| Formula | Space group | Case | Theory | Remark | Result |
|---|---|---|---|---|---|
| CsRb3Te2Cl8Br4 | P-4m2 | - | r2SCAN meta-GGA | - | ΔHf -1.44 eV per atom |
| NiFe | P63/mmc | - | DFT (PBEsol) | - | cell length a 2.477 angstrom; c lattice constant 8.099 angstrom |
| Cu-Al compound Cu4Al3 | R3m | (11-20)-oriented surface, 6.8 Å film | PET-OMat-S (machine-learned potential) | - | surface formation energy 1.22 J m⁻² |
| InAlS2Se | Cmc21 | sheet, 2 layers | GW (G₀W₀@PBE) | - | calculated Eg 3.16 eV |
| Fr2NaAsBr6 | Fm-3m | Ti substituting for As, 1 in 4 | r2SCAN meta-GGA | - | total magnetization of the cell 1 μ_B; maximum site-projected spin moment 0.942 μ_B |
| Sc3AsTe2 | C2/c | (010) surface, 12.0 Å film | r2SCAN meta-GGA | - | vacuum work function 3.40 eV |
| AgRhGeS4 | Imma | neutral Rh vacancy, 28-atom cell, from the pure elements | AM05 | doubtful: it includes the strain energy of another functional's geometry | energy of formation 4.34 eV |
| barium cobalt fluoride BaCo2F6 | P-31m | manganese on the cobalt site, 1 in 6 | r2SCAN+rVV10 | - | calculated width of the largest electronic gap close to EF 1.863 eV; calculated highest occupied to lowest unoccupied eigenvalue gap 1.863 eV |